1. Ruddlesden-Popper F7K3Mn2: r2SCAN+U+rVV10 magnetic moment per atom 0.00 μB per atom
2. BiCa5Ge2 (I4/mcm, tetragonal): r2SCAN+rVV10 (remark: the magnetic order is undecided) magnetic moment per atom 0.12 μB per atom
3. Al5CuW2 (P-4m2, tetragonal): PBEsol magnetic moment per atom 0.00 μB per atom
4. Cu3NaO2 (Ibam, orthorhombic): r2SCAN+U magnetic moment per atom 0.00 μB per atom